With r2SCAN+rVV10, we obtain for PtIn10Se10 (Pbam, no. 55) a volume of 26.6 Å³ per atom.
Calculations on AgMgCrCl6 (P-31c, no. 163) with r2SCAN+U yield an electron mass (in the ab plane) of 5.9 m_e and an electron mass (along c) of 2.6 m_e.
Calculations on FeCm2SbO7 (Imma, no. 74) with r2SCAN+U yield a mean Bader charge (Fe) of 1.96 e, a mean Bader charge (Cm) of 2.14 e, a mean Bader charge (Sb) of 3.06 e and a mean Bader charge (O) of -1.33 e.
Calculations on Ba2(O2)F2 (C2/m, no. 12) with r2SCAN yield a volume of 18.8 Å³ per atom.
Calculations on MoCr4Ir (F-43m, no. 216) with r2SCAN yield a mean Bader basin volume (Mo) of 14.6 Å³, a mean Bader basin volume (Cr) of 10.3 Å³ and a mean Bader basin volume (Ir) of 19.3 Å³.
With r2SCAN, we obtain for Li6BiP (R-3m, no. 166) an energy of formation of -0.66 eV per atom.
Calculations on C10H8N2Se (P-1, no. 2) with r2SCAN yield a r2SCAN gap without the coupling of 3.05 eV.
Calculations on V3Fe (P4/mmm, no. 123) with r2SCAN yield a nearest neighbours (V–Fe) of 2.54 Å and a nearest neighbours (V–V) of 2.54 Å.
Calculations on Sc4MgIr2Ga (R-3m, no. 166) with r2SCAN yield a volume of 18.0 Å³ per atom.
Calculations on La2In (Pnma, no. 62) with r2SCAN yield a states at the Fermi level of 0.98 per eV per atom.
Calculations on SrAg6Sb2 (P4/mmm, no. 123) with r2SCAN yield a resistivity times mean free path along worst axis of 20.5 ×10⁻¹⁶ Ω m².
With r2SCAN+rVV10 shifted to the HSE06 gap, we obtain for BaB2Te2S6 (P-1, no. 2) a calculated onset above band gap of 0.08 eV, an onset of direct absorption at 10 per μm of 1.42 eV and an efficiency of an ideal solar cell 0.5 μm thick by direct absorption of 30.6 %.